DFT results

Crystal  Space group  System  Method  Remark  Result
dissociation of adsorbed (CH3)2NNH2 into adsorbed CH3N(CH2)NH2 and H on W(110)  -  -  harmonic transition-state theory on RPBE//rev-vdW-DF2  -  log10 of the forward rate constant in s⁻¹ (200 °C) 7.5; log10 of the forward rate constant in s⁻¹ (300 °C) 8.4; log10 of the forward rate constant in s⁻¹ (400 °C) 9.0; log10 of the backward rate constant in s⁻¹ (300 °C, per site at unit coverages) 1.6; log10 of the reaction probability per collision from the gas (300 °C) -3.9
clean Co(0001) surface  -  acetylacetone (enol) adsorbed, A = 0.84 nm² per cell  r²SCAN+rVV10  -  shortest distance from the molecule's C to the surface's Co 1.98 Å; shortest distance from the molecule's O to the surface's Co 2.07 Å; elongation of the molecule's most stretched C-O bond on adsorption 9 %; net Bader charge of the adsorbed molecule -0.74 e
NiAl  Pm-3m  Cl hopping between interstitial positions  PBEsol + harmonic transition-state theory on rescaled r²SCAN geometries and vibrations  not checked against measurements; the small cell strains the interstitial, raising its energy; the small cell strains the saddle, raising its energy; most of the impurity would be trapped at vacancies, so a measured diffusivity would be lower  log10 of the diffusivity in m²/s (100 °C) -10.5; log10 of the diffusivity in m²/s (400 °C) -8.9; log10 of the diffusivity in m²/s (800 °C) -8.2; activation energy of diffusion (Arrhenius slope at 400 °C) 0.26 eV; log10 of the diffusion prefactor D0 in m²/s (400 °C) -7.0
amorphous InGaZnO_x (In/Ga/Zn molar ratio 4/1/1)  -  O atom (bonded to 3 In and 1 Ga at 1.84 to 2.46 Å), pristine, quenched model 2  r2SCAN meta-GGA  such values missed their lab check; a learned potential made the glass  quadrupole coupling C_Q of ¹⁷O 1.72 MHz; field-gradient asymmetry η 0.74
amorphous InGaZnO4 (cooled at 3 K/ps)  -  In atom (bonded to 5 O; 2.51 Å from the defect) at an O vacancy holding two H (charge 0; as two H on metals; the missing O was bonded to 1 In, 1 Ga and 2 Zn; nearest metals Ga at 1.9 Å, Zn at 2.2 Å, In at 2.4 Å, Zn at 2.5 Å and Ga at 3.5 Å)  r2SCAN meta-GGA  such values missed their lab check, which had only other elements; a learned potential made the glass  quadrupole coupling C_Q of ¹¹⁵In -194 MHz; field-gradient asymmetry η 0.35
reaction Ru(tmm)(CO)3* → Ru(tmm)(CO)2* + CO* on Ru(0001)  -  tmm: trimethylenemethane  rev-vdW-DF2  the saddle is mainly another motion than the bond's breaking  Ru-C distance in the transition state (breaking bond) 2.22 Å; magnitude of the transition state's imaginary frequency (rigid slab) 83 cm-1; net Bader charge on the adsorbate in the transition state -0.94 e; zero-point correction to the forward barrier 0.03 eV
P + Xe system (two neutral atoms in free space)  -  lowest electronic state found, relative to the separated-atom limit  scalar-relativistic MP2  not checked against measurements  interaction energy (2.8 Å apart) 0.762 eV; interaction energy (3 Å apart) 0.410 eV; interaction energy (3.25 Å apart) 0.173 eV; interaction energy (3.5 Å apart) 0.060 eV; interaction energy (3.75 Å apart) 0.010 eV
gas-phase reaction AsH2(iPr) → AsH3 + propene  -  -  PBE0-D3(BJ)  -  magnitude of the transition state's imaginary frequency 939 cm-1; C-H distance in the transition state (breaking bond) 1.312 Å; As-C distance in the transition state (breaking bond) 2.790 Å; As-H distance in the transition state (forming bond) 1.831 Å
HfSiO4  I41/amd  (N_O + N_O) complex, charge 0, atom: N with 1 N at 1.53 Å, 1 Si at 1.69 Å and 1 Hf at 2.06 Å, part of the defect  r2SCAN meta-GGA  -  Bader charge of N (ground state) -1.36 e
dissociative electron capture by gaseous CF3CHFCHF2 to give CHF2CHCF3 + F⁻  -  parent molecule: 1,1,1,2,3,3-hexafluoropropane  PBE0-D3(BJ)//ωB97X-D3(BJ)  not checked against measurements  thermochemical threshold energy at 0 K 1.30 eV
OH-terminated m-HfO2(-111) (terminal OH: 2.3 nm⁻², bridging OH: 2.3 nm⁻²)  -  Hf atom (in C9H21HfO3; bonded to 3 O, and to 2 O of the surface) of the adsorbed product of the step O-H* + Hf(OiPr)4 → O-Hf(OiPr)3* + iPrOH, adsorbate coverage of 0.76 per nm²  r²SCAN on r²SCAN+rVV10 geometries  the product may have lower forms  Bader charge of Hf (ground state) 2.55 e; Bader charge of Hf (with the core hole, counting its charge) 2.69 e; adsorbate's gain of Bader electrons with the core hole (which overstates the charge transfer) 0.40
F on O's site in amorphous In-Ga oxide (In:Ga = 3:1)  -  at an O site originally bonded to Ga at 1.89 Å, Ga at 1.98 Å, In at 2.15 Å, In at 2.45 Å, Fermi level at the conduction band minimum, against ½F2 and ½O2  HSE06 (relaxed in HSE06)  a learned potential made the glass; not checked against measurements; one site in one model  formation energy (charge +1) -1.00 eV; formation energy (charge -1) 2.12 eV